At the r2SCAN with spin–orbit coupling level, holes in La3RuI3 (space group P21/m) (remark: The undoped crystal's own electrons and holes change the coefficient by 10 μV/K or more up to 10²⁰ per cm³ at 300 K, up to 10²⁰ at 600 K and up to 10²¹ at 900 K, and the second set's often at heavier doping and lower temperature too. Those values hang on the overlap, and on giving electrons and holes the same relaxation time. r2SCAN can close a real gap. HSE06 gives these bands a gap of 0.14 eV) shows a maximum S²σ/τ at 300 K of 16 ×10¹⁰ W/(m K² s), a maximum S²σ/τ at 600 K of 16 ×10¹⁰ W/(m K² s) and a maximum S²σ/τ at 900 K of 13 ×10¹⁰ W/(m K² s). At the r2SCAN with spin–orbit coupling level, holes in rhombohedral BaCeO3 shows a maximum S²σ/τ at 300 K of 12 ×10¹⁰ W/(m K² s), a maximum S²σ/τ at 600 K of 33 ×10¹⁰ W/(m K² s) and a maximum S²σ/τ at 900 K of 51 ×10¹⁰ W/(m K² s). According to r2SCAN with spin–orbit coupling, holes in loellingite FeAs2 (remark: The undoped crystal's own electrons and holes change the coefficient by 10 μV/K or more up to 10¹⁹ per cm³ at 600 K and up to 10²⁰ at 900 K, and the second set's often at heavier doping and lower temperature too. Those values, of which some even have their sign reversed, hang on the gap, and on giving electrons and holes the same relaxation time. r2SCAN usually makes a gap too narrow. HSE06 gives these bands a gap of 1.29 eV) has a maximum S²σ/τ at 300 K of 33 ×10¹⁰ W/(m K² s), a maximum S²σ/τ at 600 K of 58 ×10¹⁰ W/(m K² s) and a maximum S²σ/τ at 900 K of 64 ×10¹⁰ W/(m K² s). According to r2SCAN with spin–orbit coupling, electron carriers in HgAs2O6 (space group P-31m, trigonal) has a maximum S²σ/τ at 300 K of 2.0 ×10¹⁰ W/(m K² s), a maximum S²σ/τ at 600 K of 5.4 ×10¹⁰ W/(m K² s) and a maximum S²σ/τ at 900 K of 9.7 ×10¹⁰ W/(m K² s).